We ran r2SCAN+U on Y2Ru2O7 pyrochlore and found that its density is 6.23 g/cm³ and its energy above competing phases is -54 meV/atom.